First-principles data

| Compound | Symmetry | Case | Functional | Remark | Result |
|---|---|---|---|---|---|
| dissociative electron attachment to gas-phase AlH(CF3) producing AlH⁻ and CF3 | - | - | B2GP-PLYP-D3(BJ)//ωB97X-D3(BJ) | not checked against measurements | thermochemical threshold energy at 0 K 1.76 eV |
| C | Fd-3m | Se on C's site, neutral, 1e20 defects/cm³, 300 K, relaxation-time approximation | HSE06 (partly with r2SCAN force constants) + T-matrix and Boltzmann transport | the same calculation in r2SCAN missed its lab check; from a small supercell, whose images affect the defect strongly; rough, as an atom is too loosely held to be harmonic; rough, as it relaxed to another structure than r2SCAN's; that move may be an artifact of one k-point; rough, as its distortion may be an artifact of one k-point | phonon frequency (below which 50% of the heat is carried) 16 THz; phonon mean free path (below which 50% of the heat is carried) 54 nm |
| splitting of adsorbed Al(N(CH3)2)Cl2 into surface-bound Al(N(CH3)2)Cl and one chlorine adatom on the Al/Ni-terminated (110) face of NiAl | - | - | RPBE//rev-vdW-DF2 | - | activation barrier from the adsorbed reactant 0.41 eV; energy of the transition state relative to the gas-phase reactant -0.50 eV |
| amorphous In-Ga-Zn oxide (In:Ga:Zn = 10:1:1) | - | In atom (bonded to 4 O; to 5 O without the defect; 2.14 Å from the defect) at an O vacancy holding one H (charge -1; as H on metal; the missing O was bonded to 3 In; nearest metals Ga at 1.6 Å, In at 2.1 Å, In at 2.1 Å, In at 2.2 Å and In at 3.9 Å) | LAK on r2SCAN geometries | such values missed their lab check, which had only other elements; a learned potential made the glass; it may ionize in a larger cell; metals trap two of the electrons, and in HSE06 such forms are almost never as stable as charge +1 | quadrupole coupling C_Q of ¹¹⁵In 208 MHz |
| one bismuth atom on an unsupported GaS monolayer with one sulfur vacancy on the upper side | - | at the highest point of the minimum-energy path through the sheet | r2SCAN+rVV10 | - | height above the sheet's mid-plane -0.60 Å; Bader charge of Bi 0.76 e; Hirshfeld moment of Bi 0.27 μB; net spin moment 1 μB; shortest Bi-S distance 2.60 Å; shortest Bi-Ga distance 2.63 Å |
| all-amorphous HfO2-on-In3GaZn2O8 stack | - | O atom (bonded to 1 H at 0.97 Å and 2 Hf at 2.18 to 2.25 Å; bonded to the added H; 1.2 Å into the amorphous HfO2 from the interface) at an O vacancy with added H (charge +3; 0.3 Å into the amorphous HfO2 from the interface) in a stack | PBEsol ΔSCF on HSE06 geometries | atoms' shifts narrowly missed their lab check; one small model of the interface; includes a wider rearrangement of the stack; atoms move off their sites; the passivant doesn't stay bonded at the defect | core-level O 1s binding-energy shift (relative to the same atom without the defect) 2.30 eV; initial-state part of the O 1s shift (relative to the same atom without the defect) 1.65 eV; final-state (screening) part of the O 1s shift (relative to the same atom without the defect) 0.65 eV |
| Mg | I4/mmm | - | HSE | not checked against measurements; the lattice has imaginary phonons at 295 K in one or more functionals | ballistic conductance per area (across the (001) plane) 0.961 ×10¹⁵ S/m²; ballistic conductance per area (across the (100) plane) 0.958 ×10¹⁵ S/m²; ballistic conductance per area (across the (110) plane) 0.962 ×10¹⁵ S/m²; ballistic conductance per area (across the (101) plane) 0.955 ×10¹⁵ S/m²; ballistic conductance per area (across the (111) plane) 0.960 ×10¹⁵ S/m²; ballistic conductance per area (mean over all planes) 0.956 ×10¹⁵ S/m² |
| F-terminated Si(100)-(2×1) (one F per dimer atom) | - | In atom (in C2H6In; bonded to 2 C, and to F of the surface) of reacted InMe3 (split into C2H6FIn (with F from the slab, with no bond to the surface) and CH3 (on Si)), adsorbed at a surface density of 0.85 × 10¹⁴ per cm² | r2SCAN ΔSCF on r2SCAN+rVV10 geometries | its lab check passed, but had no case like this; its calibration, in a metal, may not carry over; other products may be lower | core-level In 3d5/2 binding energy (from the vacuum level of the adsorbate-free surface, calibrated to one measured line) 451.18 eV |
| gaseous Ir(hfac)⁻ | - | doublet, anion of: (hexafluoroacetylacetonato)iridium | ωB97X-D3(BJ) | - | Hirshfeld charge on the Ir atom -0.09 e; Hirshfeld charge on the hexafluoroacetylacetonato ligand -0.91 e; Hirshfeld spin population on the Ir atom 1.51; Hirshfeld spin population on the hexafluoroacetylacetonato ligand -0.51 |
| Sc3MgRu2 | P4/mmm | - | RPBE + Boltzmann transport | the same calculation in r2SCAN missed its lab check | phonon-limited resistivity at 373 K (along a) 18.2 μΩ cm; phonon-limited resistivity at 373 K (along c) 13.5 μΩ cm; phonon-limited resistivity at 373 K (averaged over directions) 16.3 μΩ cm |
| gas-phase reaction Ca(NEt2)2 → CaH(NEt2) + EtN=CHMe | - | - | ωB97M-V//PBE0-D3(BJ) | not checked against measurements; the saddle lies below the separated products | activation enthalpy at 298 K (one step) 86.4 kJ/mol; Gibbs energy of activation at 298 K and 1 bar (one step) 85 kJ/mol; Gibbs energy of activation at 500 K and 1 bar (one step) 84 kJ/mol; Gibbs energy of activation at 700 K and 1 bar (one step) 83 kJ/mol |
| an O vacancy in amorphous InGaZnO4 | - | mean over 7 sites with 1 In + 1 Ga + 1 Zn around the O site | HSE | a learned potential made the glass; not checked against measurements; the RPA puts such levels lower in energy; some of its traps are shallow in r2SCAN, and may ionise in a larger cell | transition level below conduction band (+2/0, after any downhill hop at each charge) -0.21 eV |
| hydroxyl-covered monoclinic HfO2(-111) with OH densities of 2.3 nm⁻² (terminal) and 2.3 nm⁻² (bridging) | - | surface O atom (bonded to 2 Hf, and to Hf of the adsorbate; 0.6 Å below the adsorbate-free surface's top heavy atom) beside the adsorbed product of the step O-H* + O-HfCl3* → (O)2HfCl2* + HCl (earlier: HfCl4 binds at O-H and loses Cl as HCl), adsorbed at a surface density of 0.76 × 10¹⁴ per cm² | r2SCAN+rVV10 | the product may have lower forms | shortest bond length O-Hf 2.12 Å; longest bond length O-Hf 2.22 Å; bond length O-Hf (to the adsorbate) 1.92 Å |
| clean Ge(001)-2x1 | - | reaction C2H4(g) → C2H4* (addition to dangling bonds; one C atom bonds to each site) at the two atoms of one dimer (bare Ge and bare Ge), cell cross-section 2.56 nm² parallel to the surface | transition-state theory on rev-vdW-DF2//r2SCAN+rVV10 | r2SCAN+rVV10 missed its lab check on barriers | log10 of the rate of crossing the barrier in s⁻¹ (from the gas at 1 Torr, per free site, 300 °C) 3.3; log10 of the rate of crossing the barrier in s⁻¹ (from the gas at 1 Torr, per free site, 400 °C) 3.1; log10 of the rate of crossing the barrier in s⁻¹ (from the gas at 1 Torr, per free site, 500 °C) 2.9; log10 of the rate constant of crossing the barrier in s⁻¹ (from the adsorbed state, 300 °C) 9.5; log10 of the rate constant of crossing the barrier in s⁻¹ (from the adsorbed state, 400 °C) 9.9; log10 of the rate constant of crossing the barrier in s⁻¹ (from the adsorbed state, 500 °C) 10.2 |
| gaseous FNO2 | - | name: nitryl fluoride | ωB97X-D3(BJ) | - | N-O distance (center to ligand) 1.174 Å; N-F distance 1.438 Å; F-N-O angle 112 degrees; O-N-O angle 135 degrees |
| (0001) surface of β-Si3N4 bearing 6.0 NH2 and 6.0 NH per square nanometer | - | band of the rock of NH2 bonded to Si (3 modes per cell) at the reacting site before the step N-H* + HfCp(NMe2)3 → N-Hf(C5H5)(NMe2)2* + HNMe2, cell covering 1.5 square nanometres | r2SCAN+rVV10 | such values missed their lab check in r2SCAN+rVV10 | harmonic wavenumber (intensity-weighted mean) 875 cm-1; harmonic wavenumber with D in place of H 694 cm-1 |
| TiSb2 | I4/mcm | crystal structure from r2SCAN | PBEsol + Boltzmann transport with a constant relaxation time | the same calculation in r2SCAN missed its lab check on Hall coefficients for a constant mean free path | ordinary weak-field Hall coefficient at 295 K (negative if electron-like) (field along a) -52.6 ×10⁻¹⁰ m³/C; ordinary weak-field Hall coefficient at 295 K (negative if electron-like) (field along c) 40.8 ×10⁻¹⁰ m³/C; ordinary weak-field Hall coefficient at 295 K (negative if electron-like) (averaged over directions) -21.5 ×10⁻¹⁰ m³/C |
| Mo_4 on clean α-MoO3(010) | - | lowest-lying isomer found, unreacted with the support | GGA-PBEsol | the same calculation in r2SCAN+rVV10 missed its lab check; an atom lies within the surface; a larger cell may hold a lower, longer shape; the program warned about an electronic state | binding energy per atom against isolated adatoms (positive if bound) 0.36 eV; energy to detach one atom as an isolated adatom 0.01 eV; energy per atom relative to the bulk metal 0.92 eV; binding energy per atom against free atoms (positive if bound) 6.20 eV; energy to split into adsorbed clusters of 2 and 2 atoms -1.01 eV |
| MoO(CH2CHCH2)/Mo(111) adsorption system | - | - | rev-vdW-DF2 | - | longest C-C bond length within the adsorbate 1.46 Å; Mo-O bond length within the adsorbate 2.01 Å |
| the intermediate in the aqueous oxidation of the Si-H bond of Si(OSiH3)3-H (a cluster model of silicon's native oxide) by H2O2 | - | 3 further explicit waters, etchant at 1 mol/L, multistep oxidation; at this point: adduct | ωB97M-V/SMD//B3LYP-D4 | - | Si-H Wiberg bond order (bond to the leaving group) 0.79; intrinsic atomic orbital charge on the central Si 1.60 e; intrinsic atomic orbital charge on the leaving H -0.23 e |
| hydroxylated tetragonal SrTiO3(001), SrO-ended, with 3.3 OH that bridge two Sr and 3.3 lattice OH per nm² | - | etch step *Sr + *OH + HBr(g) → *Sr-Br + H2O(g) (HBr turning OH into H2O, with its Br going to Sr), simulation cell with a 1.21 nm² cross-section parallel to the surface | ωB97M-V//r2SCAN+rVV10 | not checked against measurements; the surface is metastable, as it has a lower form | reaction energy (from the separated reactants to the separated products) -1.31 eV; reaction energy (from the separated reactants to the adsorbed products, before desorption) -1.92 eV; desorption energy of the gaseous product 0.61 eV |
| gaseous As(iPr)Cl2⁺ | - | doublet, cation of: dichloro(isopropyl)arsine | ωB97X-D3(BJ) | - | Hirshfeld charge on the As atom 0.53 e; Hirshfeld charge on the isopropyl ligand 0.33 e; Hirshfeld charge on each Cl atom 0.07 e; Hirshfeld spin population on the As atom 0.52; Hirshfeld spin population on the isopropyl ligand 0.23; Hirshfeld spin population on each Cl atom 0.12 |
| fluorinated anatase TiO2(101) carrying 10.3 F/nm² | - | reaction Ti* + F* + Sn(acac)2(g) → Ti(acac)* + SnF(acac)(g) at a top Ti atom (originally bonded to 4 O and 2 F), simulation cell with a 1.16 nm² cross-section parallel to the surface | r2SCAN+rVV10 | not checked against measurements | reaction energy of the ligand's uptake -0.45 eV |
| amorphous indium gallium zinc oxide with an atomic ratio of In:Ga:Zn = 1:1:2 | - | 12 non-hydroxyl O atoms (those within 4 Å of the defect) at interstitial H (charge +1; as a hydroxyl; nearest metals Ga at 2.3 Å, Zn at 2.4 Å, Ga at 2.7 Å, Zn at 2.9 Å and Ga at 3.6 Å) | r²SCAN | not checked against measurements; a learned potential made the glass; without the cell's charged background, about 0.2 eV higher per unit of positive charge | mean initial-state O 1s binding-energy shift (relative to the same atoms without the defect) 0.00 eV |